DFT results

## K5Y2Si4O13F in P21/m
DFT-r2SCAN results
d_NN(Si–O): 1.60 Å
d_NN(Y–O): 2.17 Å
d_NN(Y–F): 2.44 Å
d_NN(K–F): 2.65 Å
d_NN(K–O): 2.73 Å

## CrRu5Ir6 in No. 65
DFT-r2SCAN results
NN Ru–Ru separation: 2.65 Å
d_NN(Ru–Ir): 2.67 Å
d_NN(Cr–Ir): 2.68 Å

## HgInSeCl in No. 156
r2SCAN+rVV10 results
d_NN(In–Cl): 2.33 Å
d_NN(In–Se): 2.61 Å
d_NN(Hg–Cl): 3.52 Å

## Er3Ni7B2 in No. 194
DFT-r2SCAN results
d_NN(Ni–B): 2.03 Å
NN Ni–Ni separation: 2.49 Å
d_NN(Er–Ni): 2.88 Å

## Mg2CrV3O8 in No. 148
r2SCAN+U results
d_NN(Mg–O): 1.96 Å
d_NN(Cr–O): 2.00 Å
d_NN(V–O): 2.00 Å

## Na2CaGeCl6 in No. 146
r2SCAN+rVV10 results
d_NN(Ge–Cl): 2.66 Å
d_NN(Ca–Cl): 2.70 Å
d_NN(Na–Cl): 2.72 Å

## NaPtPS4 in I4/mcm
DFT-r2SCAN results
d_NN(P–S): 2.06 Å
d_NN(Pt–S): 2.33 Å
d_NN(Na–S): 3.11 Å

## LaNd3O6 in No. 148
DFT-r2SCAN results
d_NN(Nd–O): 2.33 Å
d_NN(La–O): 2.39 Å